Simulation summary

With DD-PBE0 on HSE06 geometries, we obtain for Tc substituting for Ti in rutile titania in No. 136 (charge -2, spin 3/2, about Cs symmetry, nucleus: O with 2 Ti at 1.93 to 1.95 Å and 1 Tc at 2.00 Å, 2.0 Å from the atom with the most spin) (remark: this charge is never the stable one) a ¹⁷O A_iso of 0.79 MHz, a ¹⁷O anisotropic hfi parameter (A∥ − a)/2 of 1.34 MHz, a ¹⁷O quadrupole coupling constant of -2.24 MHz and a Voronoi spin population of the atom of 0.070 electrons.
With PBE0-D3(BJ) on r²SCAN+rVV10 geometries, we obtain for the reaction Mg-O + NH3 → Mg-NH2 + H-O of one molecule with one Mg-O bond in a-CaMgSi2O6 (search over bonds of this kind, lowest result) (remark: barely checked against measurements; a learned potential made the glass; probably about 0.2 eV too low, to judge by coupled cluster on molecules; the search is unsure in glasses with a metal; not counting bonds whose product is barely a minimum) an E(TS) − E(free molecule) − E(empty glass) of 0.79 eV.
With RPBE, we obtain for C on Ge's site next to a vacancy of Ge in diamond-cubic Ge in Fd-3m (at the measured lattice, charge -3, C3v symmetry, local vibrational mode: the only one, 2-fold degenerate) an ω_harm (64-site cell, 1 k-point) of 633 cm-1.
Calculations on Ir at the Σ17 (530)[001] symmetric tilt grain boundary in bcc Mo (substituting for Mo 0.5 Å from the boundary plane, one solute atom per 0.87 nm²) with r2SCAN meta-GGA (remark: this method missed its lab check) yield a segregation energy ΔE_seg from a bulk Mo substitutional site (negative if bound) of -1.35 eV.
Calculations on Y substituting for Hf paired with H in an interstitial position in HZO in No. 7 (polar orthorhombic phase, alternating Hf/Zr (001) layers, charge state +1, S = 1/2, approximately C1 symmetry) with DD-PBE0 on HSE06 geometries yield an integrated spin density summed over all H sites of 0.00 electrons, an integrated spin density summed over all Hf sites of -0.01 electrons, an integrated spin density summed over all O sites of 1.04 electrons, an integrated spin density summed over all Y sites of 0.00 electrons and an integrated spin density summed over all Zr sites of -0.03 electrons.
With HSE06+D3(BJ), we obtain for a vacant O site near the amorphous HfO2/monolayer WS2 interface (site in the amorphous HfO2 film, 4.3 Å off interface 2, CN = 4 (Hf)) (remark: one site in one model; shallow levels aren't counted; includes a wider rearrangement of the stack; a lower structure may be missing) a stable charge state q for all Fermi levels in the gap of the WS2 monolayer of 2 e.
Calculations on the second intermediate in the aqueous cleavage of the Si-N bond of Si(SiH3)3-NHSiH3 (a cluster model of silicon-rich nitride) by F⁻ (3 further explicit waters, etchant at 1 mol/L, associative path; at this point: adduct) with B3LYP-D4/C-PCM yield a d(Si–N) for the bond to the leaving group of 2.168 Å, a silicon–fluorine distance in the new bond of 1.783 Å and an entering group–reaction centre–leaving group bond angle of 178 degrees.
With r²SCAN-D4//ωB97X-D3(BJ), we obtain for RhH(PF3)3 + N2O → RhH(O)(PF3)3 + N2 (O transfer, gas phase) (remark: the same calculation in ωB97M-V missed its lab check on activation energies; a far lower saddle may exist) a 298 K activation enthalpy for the singlet channel measured from the separated-reactant asymptote of 159.1 kJ/mol.